Simulation summary

formula  symmetry  system  method  remark  result  lab value
TiZrMgO5  Cmc21  N_O (site 5 of 5), N doping level: 3.33%  DFT-PBEsol  doubtful  theoretical max. energy gap near EF 1.876 eV  -
HgCdSTe  I212121  -  HSEsol  -  theoretical max. energy gap near EF 0.622 eV; theoretical energy of the lowest unoccupied state relative to the highest occupied state 0.622 eV  -
KRbSb2S4  C2  neutral Vac_Rb, supercell of 32 atoms  OFR2  -  theoretical max. energy gap near EF 1.609 eV; theoretical energy of the lowest unoccupied state relative to the highest occupied state 0.000 eV  -
ZnCd5Se5Te  P1  S_Se (site 2 of 5), 1 out of 10  DFT-HSE06  -  theoretical max. energy gap near EF 1.572 eV; theoretical energy of the lowest unoccupied state relative to the highest occupied state 1.572 eV  -
Na2CsF3  Immm  S_F (6-fold site), 1 out of 15  r2SCANh  doubtful: it relaxed to a cell whose proportions differ from the given one's by over 8%  theoretical max. energy gap near EF 3.550 eV; theoretical energy of the lowest unoccupied state relative to the highest occupied state 1.823 eV; total spin magnetic moment of the cell 1 μ_B; largest single-site spin moment (m_max) 0.738 μ_B  -
GaAl2P3  P3m1  neutral P vacancy (next to 4 Al), 24-atom cell  DFT-r2SCAN  doubtful: the k-mesh, or the interpolation on it, may be too coarse  theoretical max. energy gap near EF 0.541 eV  -
beta-yttrium disilicate  C2/m  Fe_Si, 1 out of 6  DFT-HSE06  -  theoretical max. energy gap near EF 2.175 eV; theoretical energy of the lowest unoccupied state relative to the highest occupied state 2.175 eV; total spin magnetic moment of the cell 4 μ_B; largest single-site spin moment (m_max) 3.213 μ_B  -
černýite (copper cadmium tin sulfide)  -  Ti_Sn, 1 out of 4  CAM-B3LYP  -  theoretical max. energy gap near EF 4.347 eV; theoretical energy of the lowest unoccupied state relative to the highest occupied state 4.347 eV  undoped Cu2CdSnS4 (I-42m): band gap = 1.41 eV
titanium orthosilicate  F-43m  Hf_Ti, Hf doping level: 25%  DFT-HSE06  -  theoretical max. energy gap near EF 5.919 eV; theoretical energy of the lowest unoccupied state relative to the highest occupied state 5.919 eV  -
InGa6P3As4  P1  -  evGW@r2SCAN  -  theoretical max. energy gap near EF 1.518 eV; theoretical energy of the lowest unoccupied state relative to the highest occupied state 1.518 eV  -
P2S7  P-1  Sb_S (site 3 of 7), 1 out of 28  HSE06+D3  -  theoretical max. energy gap near EF 1.699 eV; theoretical energy of the lowest unoccupied state relative to the highest occupied state 1.699 eV; total spin magnetic moment of the cell 1 μ_B; largest single-site spin moment (m_max) 0.558 μ_B  -
K2NiF4-type dicalcium silicate  -  -  DFT-PBEsol  -  theoretical max. energy gap near EF 4.264 eV; theoretical energy of the lowest unoccupied state relative to the highest occupied state 4.264 eV  -